First-principles data

The band of the antisymmetric Al-O stretch of O bonded to three Al and Hf (mixed with the skeletal bend at Al bonded to six O; one mode per cell) at the reacting site after the step HfCl4 → HfCl3* + Cl* on clean α-Al2O3(0001) surface (cell covering 1.4 square nanometres) was studied in r2SCAN+rVV10 (remark: the product may have lower forms), where its mean bond length ⟨r⟩ of the stretching bonds equals 1.789 Å, its bond-parallel Cartesian force constant k_∥ between the two bonded atoms equals 11.9 eV/Å² and its participation of the named motion in the band equals 31 %.

Within r2SCAN+rVV10, the band of the Hf-N stretch of N bonded to two C and Hf (mixed with the rock of CH3 bonded to C; skeletal bend at N bonded to two C and Hf; the highest in wavenumber of 3 such; one mode per cell) at the reacting site after the step O-H* + Hf(NEtMe)4 → O-Hf(NEtMe)3* + HNEtMe on a-SiO2 terminated by OH at an areal density of 4.1 nm⁻² (cell covering 1.5 square nanometres) (remark: one small patch, and a learned potential made the glass; the product may have lower forms) is found to have a mean bond length ⟨r⟩ of the stretching bonds of 2.000 Å, a bond-parallel Cartesian force constant k_∥ between the two bonded atoms of 21.0 eV/Å² and a participation of the named motion in the band of 32 %.

Within GGA-PBEsol, the band of the N-H stretch of weakly hydrogen-bonded NH bonded to two Si (mixed with the antisymmetric N-H stretch of NH2 bonded to Hf and Si; one mode per cell) at the reacting site after the step N-H* + Hf(NEtMe)4 → N-Hf(NEtMe)3* + HNEtMe on β-Si3N4(0001) surface terminated with 6.0 NH2 and 6.0 NH per nm² (cell covering 1.5 square nanometres) (remark: the product may have lower forms) is found to have a mean bond length ⟨r⟩ of the stretching bonds of 1.024 Å.

Within r2SCAN+rVV10, the band of the O-H stretch of OH bonded to two Zr (the higher in wavenumber of 2 such; one mode per cell) at the reacting site after the step O-H* + MoO2Cl2 → O-MoO2Cl* + HCl on hydroxylated monoclinic ZrO2(-111), with 4.5 bridging OH per nm² (1.3 nm² cell) (remark: the product may have lower forms) is found to have a mean bond length ⟨r⟩ of the stretching bonds of 0.960 Å and a bond-parallel Cartesian force constant k_∥ between the two bonded atoms of 50.4 eV/Å².

Within r2SCAN+rVV10, the band of the antisymmetric Mo-O stretch of O bonded to Mo (one mode per cell) at the reacting site after the step O-H* + MoO2Cl2 → O-MoO2Cl* + HCl on hydroxylated MgO(111), with 13.1 bridging OH per nm² (cell covering 0.9 square nanometres) (remark: the product may have lower forms) is found to have a mean bond length ⟨r⟩ of the stretching bonds of 1.703 Å and a bond-parallel Cartesian force constant k_∥ between the two bonded atoms of 44.8 eV/Å².

The band of the C-C stretch of CH bonded to two C and Ru (mixed with the bend of CH bonded to two C and Ru; the 4th highest in wavenumber of 4 such; one mode per cell) at the reacting site after the step aniline → NHPh* + H* (aniline dissociates at a bond to H) on clean (0001) surface of ruthenium (cell covering 1.0 square nanometres) was studied in r2SCAN+rVV10 (remark: the product may have lower forms), where its mean bond length ⟨r⟩ of the stretching bonds equals 1.437 Å, its bond-parallel Cartesian force constant k_∥ between the two bonded atoms equals 25.8 eV/Å² and its participation of the named motion in the band equals 51 %.

Within GGA-PBEsol, the band of the symmetric C-H stretch of CH3 bonded to C (3 modes per cell) at the reacting site after the step Si-H* + Hf(NEtMe)4 → Si-Hf(NEtMe)3* + HNEtMe on H/Si(111) at 1 ML coverage (one H atop each surface Si) (cell covering 1.2 square nanometres) (remark: the product may have lower forms) is found to have a mean bond length ⟨r⟩ of the stretching bonds of 1.103 Å.

The band of the antisymmetric Si-Cl stretch of Cl bonded to Si (one mode per cell) at the reacting site after the step SiH2Cl2(g) → SiHCl2* + H* (at the two atoms of one dimer (bare Si and bare Si)) on clean Si0.25Ge0.75(001)-2×1 (cell covering 2.5 square nanometres) was studied in GGA-PBEsol (remark: the product may have lower forms), where its mean bond length ⟨r⟩ of the stretching bonds equals 2.062 Å.

The band of the Ge-H stretch of GeH bonded to three Ge (3 modes per cell) at the reacting site before the step O-H* + HfCl4 → O-HfCl3* + HCl on Ge(100)-(2×1), with one OH and one H on each dimer, and every OH on the same side of the row (1.3 nm² cell) was studied in r2SCAN+rVV10, where its mean bond length ⟨r⟩ of the stretching bonds equals 1.539 Å and its bond-parallel Cartesian force constant k_∥ between the two bonded atoms equals 15.2 eV/Å².

The band of the O-H stretch of weakly hydrogen-bonded OH bonded to Hf (one mode per cell) at the reacting site before the step (O)2HfCl2* + H2O → (O)2HfCl(OH)* + HCl (earlier: HfCl4 binds at O-H and loses Cl as HCl, then the grafted group loses Cl as HCl to another O-H) on hydroxylated monoclinic HfO2(-111), with 2.3 terminal OH and 2.3 bridging OH per nm² (1.3 nm² cell) was studied in r2SCAN+rVV10, where its mean bond length ⟨r⟩ of the stretching bonds equals 0.965 Å, its bond-parallel Cartesian force constant k_∥ between the two bonded atoms equals 48.0 eV/Å² and its hydrogen-bonded H···Cl separation equals 2.53 Å.